Calculated properties

InGaZnO4 in the amorphous state, O atom (bonded to 1 In, 1 Ga and 2 Zn; 3.63 Å from the defect) at an O vacancy (charge 0; the missing O was bonded to 1 In, 1 Ga and 1 Zn; nearest metals Ga at 1.7 Å, Zn at 1.8 Å, In at 2.4 Å, Zn at 3.2 Å and In at 3.4 Å) by r²SCAN (remark: such values missed their lab check; a learned potential made the glass) → C_Q(¹⁷O) -2.77 MHz, EFG tensor asymmetry 0.69